Computed values

- HfTi5N6 (P-6m2, #187): GGA-PBEsol average DOS within approximately ±0.4 eV of the Fermi level 0.358 states/eV per atom
- wurtzite ZnSe (P63mc): GGA-PBEsol (remark: doubtful) static dielectric constant 10.0 [observed: ZnSe (F-43m): static permittivity 9.2 (300 K)]
- Ba2HfZrSe6 (P-3m1, #164): PET-MAD-S 1.6 (machine-learned potential) heat of formation -1.89 eV atom⁻¹
- Hf6BSnSi (P-6): GGA-PBEsol heat of formation -0.55 eV atom⁻¹
- Co2Ni3Si10 (Immm, #71), -1% biaxial strain in the (001) plane: r²SCAN average DOS within approximately ±0.4 eV of the Fermi level 0.146 states/eV per atom
- CdMg3STe3 (Pmm2): GGA-PBE harmonic mean of the directional hole effective masses 0.562 m_e
- GeBiSbTe4, two-dimensional crystal: r2SCAN+rVV10 (remark: doubtful) ionisation energy 5.40 eV
- VSnSe4, two-dimensional crystal: WC average DOS within approximately ±0.2 eV of the Fermi level 0.450 states/eV per atom, largest local magnetic moment (spin contribution) 0.649 μ_B
- HfNbO4 (P21, #4): PET-OMat-S (machine-learned potential) bulk modulus K 204 GPa
- LiP2VSe6 (C2, #5): rev-vdW-DF2 average Li-site bond length (6 nearest neighbors) 2.748 Å
- InAlGa2O6 (Cm, #8), +3.6% uniaxial strain along [100]: GGA-PBEsol elastic strain energy 2.041 meV atom⁻¹, uniaxial stress (+ tensile, − compressive) 1.286 GPa
- BaSrZr2O6 (R3m), +1.5% biaxial strain in the (0001) plane: GGA-PBE calculated minimum direct band gap 3.118 eV
- Cd2Zn2Se3Te (Cm, #8), -3% biaxial strain in the (001) plane: r²SCAN volume per atom 26.3 Å³ per atom
- Bi2RuFeO6 (R3, #146), -1% biaxial strain in the (11-20) plane: GGA-PBEsol volume per atom 12.0 Å³ per atom
- NbMo (Cmmm, #65), at 4 GPa: GGA-PBEsol lowest ω_opt(Γ) (< 0 if imaginary) 198.1 cm⁻¹
- C15b ZrCu5: GGA-PBEsol average DOS within approximately ±0.2 eV of the Fermi level 0.565 states/eV per atom